r2SCAN+SOC predicts that hole transport in tetragonal AgCuInGaTe₄ (I-4) (remark: The undoped crystal's own electrons and holes change the coefficient by 10 μV/K or more up to 10¹⁸ per cm³ at 600 K and up to 10¹⁹ at 900 K, and the second set's often at heavier doping and lower temperature too. Those values, of which some even have their sign reversed, hang on the gap, and on giving electrons and holes the same relaxation time. r2SCAN usually makes a gap too narrow. HSE06 gives these bands a gap of 0.90 eV) has a thermopower S with 1e+18 carriers/cm³ at 600 K of 466 μV/K, a thermopower S with 1e+19 carriers/cm³ at 600 K of 344 μV/K, a thermopower S with 1e+20 carriers/cm³ at 600 K of 169 μV/K and a thermopower S with 1e+21 carriers/cm³ at 600 K of 65 μV/K.
HSE06+SOC gives hole transport in cubic LaY₃O₆ (lanthanum yttrium oxide) (Ia-3) a thermopower S with 1e+18 carriers/cm³ at 600 K of 781 μV/K, a thermopower S with 1e+19 carriers/cm³ at 600 K of 582 μV/K, a thermopower S with 1e+20 carriers/cm³ at 600 K of 384 μV/K and a thermopower S with 1e+21 carriers/cm³ at 600 K of 190 μV/K.
r2SCAN+SOC predicts that electron transport in orthorhombic Sc₃VO₇ (scandium vanadium oxide) (C222₁) has a thermopower S with 1e+18 carriers/cm³ at 600 K of -728 μV/K, a thermopower S with 1e+19 carriers/cm³ at 600 K of -530 μV/K, a thermopower S with 1e+20 carriers/cm³ at 600 K of -334 μV/K and a thermopower S with 1e+21 carriers/cm³ at 600 K of -156 μV/K.
r2SCAN+SOC predicts that electron transport in tetragonal Sr₃Ti₂O₅F₄ (I4/mmm) has a thermopower S with 1e+18 carriers/cm³ at 600 K of -648 μV/K, a thermopower S with 1e+19 carriers/cm³ at 600 K of -451 μV/K, a thermopower S with 1e+20 carriers/cm³ at 600 K of -270 μV/K and a thermopower S with 1e+21 carriers/cm³ at 600 K of -156 μV/K.